When Nd2Hf2O5S2 (I4/mmm) is calculated with r2SCAN meta-GGA, the Nd 5d electron count per atom (filled states) is 1.5, the occupied Nd 5d band centre relative to the VBM is -3.19 eV, the Hf 5d electron count per atom (filled states) is 1.7, the occupied Hf 5d band centre relative to the VBM is -4.32 eV, the O 2p electron count per atom (filled states) is 4.9 and the occupied O 2p band centre relative to the VBM is -3.51 eV.
When VOF2 (P1) is calculated with r2SCAN+U, the V 3d electron count per atom (filled states) is 2.9, the occupied V 3d band centre relative to the VBM is -3.70 eV, the O 2p electron count per atom (filled states) is 4.6, the occupied O 2p band centre relative to the VBM is -3.71 eV, the F 2p electron count per atom (filled states) is 5.6 and the occupied F 2p band centre relative to the VBM is -4.84 eV.
We ran r2SCAN meta-GGA on BaZnGaAl2 (I4mm) and found that its Ba 5p electron count per atom (filled states) is 5.9, its band center ε_5p − E_F of occupied Ba states is -13.31 eV, its Zn 3d electron count per atom (filled states) is 9.9, its band center ε_3d − E_F of occupied Zn states is -7.42 eV, its Ga 4s electron count per atom (filled states) is 1.3 and its band center ε_4s − E_F of occupied Ga states is -6.20 eV.
When Y2Ga3Ge2 (C2/m) is calculated with r2SCAN meta-GGA, the Ge 4s electron count per atom (filled states) is 1.3, the band center ε_4s − E_F of occupied Ge states is -8.92 eV, the Ge 4p electron count per atom (filled states) is 2.8 and the band center ε_4p − E_F of occupied Ge states is -3.34 eV.
We ran r2SCAN meta-GGA on Ag2CuSbS4 (I-42m) and found that its Ag 4d electron count per atom (filled states) is 9.8, its band center ε_4d − E_F of occupied Ag states is -3.60 eV, its Cu 3d electron count per atom (filled states) is 9.7, its band center ε_3d − E_F of occupied Cu states is -1.93 eV, its Sb 5s electron count per atom (filled states) is 1.5 and its band center ε_5s − E_F of occupied Sb states is -11.23 eV.
We ran r2SCAN meta-GGA on YCu2Si2 (I4/mmm) and found that its Y 4d electron count per atom (filled states) is 2.3, its band center ε_4d − E_F of occupied Y states is -2.98 eV, its Cu 3d electron count per atom (filled states) is 9.7, its band center ε_3d − E_F of occupied Cu states is -3.91 eV, its Si 3p electron count per atom (filled states) is 3.3 and its band center ε_3p − E_F of occupied Si states is -3.71 eV.
When TaNb2Ru (F-43m) is calculated with r2SCAN meta-GGA, the Ta 5d electron count per atom (filled states) is 3.8, the band center ε_5d − E_F of occupied Ta states is -2.31 eV, the Nb 4d electron count per atom (filled states) is 4.3, the band center ε_4d − E_F of occupied Nb states is -2.11 eV, the Ru 4d electron count per atom (filled states) is 7.2 and the band center ε_4d − E_F of occupied Ru states is -2.92 eV.
We ran r2SCAN meta-GGA on Pu2RhCu3 (R-3m) and found that its Cu 3d electron count per atom (filled states) is 9.7 and its band center ε_3d − E_F of occupied Cu states is -3.34 eV.
When BaCo2In9 (P6/mmm) is calculated with r2SCAN meta-GGA, the Ba 5p electron count per atom (filled states) is 6.0, the band center ε_5p − E_F of occupied Ba states is -14.65 eV, the Co 3d electron count per atom (filled states) is 8.1, the band center ε_3d − E_F of occupied Co states is -1.49 eV, the In 5s electron count per atom (filled states) is 1.1 and the band center ε_5s − E_F of occupied In states is -5.60 eV.
When LaYAuZn (F-43m) is calculated with r2SCAN meta-GGA, the La 5d electron count per atom (filled states) is 2.7, the band center ε_5d − E_F of occupied La states is -2.18 eV, the La 4f electron count per atom (filled states) is 0.2, the band center ε_4f − E_F of occupied La states is -1.61 eV, the Y 4d electron count per atom (filled states) is 2.0 and the band center ε_4d − E_F of occupied Y states is -2.09 eV.
We ran r2SCAN+U on CaNiCoF6 (P42nm) and found that its Ni 3d electron count per atom (filled states) is 8.1, its occupied Ni 3d band centre relative to the VBM is -2.43 eV, its Co 3d electron count per atom (filled states) is 7.1, its occupied Co 3d band centre relative to the VBM is -2.06 eV, its F 2p electron count per atom (filled states) is 5.8 and its occupied F 2p band centre relative to the VBM is -3.68 eV.
We ran r2SCAN+rVV10 on Zr3PTe3 (P21/m) and found that its Te 5p electron count per atom (filled states) is 4.4 and its band center ε_5p − E_F of occupied Te states is -3.20 eV.
When NiAuSn2 (Pmmn) is calculated with r2SCAN meta-GGA, the Sn 5p electron count per atom (filled states) is 2.7 and the band center ε_5p − E_F of occupied Sn states is -3.55 eV.
When Tl5PS4Cl2 (Amm2) is calculated with r2SCAN+rVV10, the Cl 3p electron count per atom (filled states) is 5.4 and the occupied Cl 3p band centre relative to the VBM is -2.54 eV.
We ran r2SCAN+rVV10 on Sc2SbTe (P63/mmc) and found that its Te 5s electron count per atom (filled states) is 1.7, its band center ε_5s − E_F of occupied Te states is -12.42 eV, its Te 5p electron count per atom (filled states) is 4.6 and its band center ε_5p − E_F of occupied Te states is -4.08 eV.
When InGaBi (I4mm) is calculated with r2SCAN+rVV10, the Ga 4p electron count per atom (filled states) is 1.7, the Bi 6s electron count per atom (filled states) is 1.8, the band center ε_6s − E_F of occupied Bi states is -10.63 eV, the Bi 6p electron count per atom (filled states) is 2.9 and the band center ε_6p − E_F of occupied Bi states is -2.94 eV.